{"formula": "ScSb3Se6", "sg": "R-3m", "xc": "r2SCAN+rVV10", "volume [Å3/atom]": 26.6}
{"formula": "In₃GaAs₂Sb₂", "sg": "Pmm2", "xc": "PET-OMat-S (machine-learned potential)", "volume [Å3/atom]": 31.4}
{"formula": "LaCoInGaBi", "sg": "P1", "xc": "PET-OMat-S (machine-learned potential)", "volume [Å3/atom]": 25.2}
{"formula": "Nb2GaAl3", "sg": "R-3m", "xc": "r2SCAN+SOC", "volume [Å3/atom]": 15.6}
{"formula": "WMo", "sg": "Cmm2", "xc": "r²SCAN", "volume [Å3/atom]": 15.8}
{"formula": "PtC2O4", "sg": "P21/c", "xc": "GGA-PBEsol", "volume [Å3/atom]": 13.8}
{"formula": "WPd₄", "sg": "I4/m", "xc": "r²SCAN", "volume [Å3/atom]": 14.8}
{"formula": "MnH2", "sg": "I4/mmm", "xc": "DFT-LDA", "remark": "not the ground state", "volume [Å3/atom]": 5.1}
{"formula": "Hg₇Se₅Te₂", "sg": "R3m", "case": "(0001) plane strained biaxially by +1.5%", "xc": "PET-OMAD-S+D3(BJ) (machine-learned potential)", "volume [Å3/atom]": 29.9}
{"formula": "Y₄C₃", "sg": "I4̄3d", "xc": "HSE", "volume [Å3/atom]": 17.3}
{"formula": "ScYO3", "sg": "R-3", "xc": "MACE-MPA-0 (machine-learned potential)", "volume [Å3/atom]": 14.7}
{"formula": "Ni₆AlTe₂", "sg": "I4mm", "case": "uniaxial [001] strain of +1.5%", "xc": "PET-OMat-S (machine-learned potential)", "volume [Å3/atom]": 14.6}
{"formula": "La2Ni2SnSiAs2", "sg": "P4mm", "xc": "HSE", "volume [Å3/atom]": 21.5}
{"formula": "SrGe3Te4", "sg": "Pm", "xc": "r²SCAN", "volume [Å3/atom]": 30.6}
{"formula": "LaCdIn₂Al₄", "sg": "P4/mmm", "case": "uniaxial [110] strain of -1.5%", "xc": "mBEEF", "volume [Å3/atom]": 22.9}
{"formula": "TcAgF6", "sg": "R-3", "xc": "WC", "volume [Å3/atom]": 14.5}